Simulation summary

* CoBaSeSO₈ (space group Cm, No. 8), two-up, one-down spin sequence: HSE06 (remark: doubtful) total energy relative to the calculation initialised with parallel magnetic moments 5.408 meV per Co atom
* CoIr₅ (space group Amm2, No. 38), udud magnetic order: r2SCAN (remark: doubtful) total energy relative to the calculation initialised with parallel magnetic moments 34.12 meV per Co atom